Simulation summary

gaseous TiCl3(OSiMe3)⁺, doublet, cation of: trichloro(trimethylsiloxo)titanium by ωB97X-D3(BJ) → maximum Cl-Ti-O angle 111 °